We ran PBEsol on BaPt₃Cu₂ [No. 191] (+2.4% uniaxial strain along [0001]) and found that its atomic volume is 17.8 Å3/atom.
When Ni₁₂AlP₃ [No. 123] (at 12 GPa) is calculated with HISS, the computed energy band gap is 0.00 eV.
When LaSc3Co4Ge2Si2 [I4mm] (-3% biaxial strain in the (001) plane) is calculated with r²SCAN+SOC, the atomic volume is 16.6 Å3/atom.
We ran MACE-MPA-0 (machine-learned potential) on CsMnFeCl6 [P-31c] (remark: not the ground state) and found that its K_0 is 17 GPa.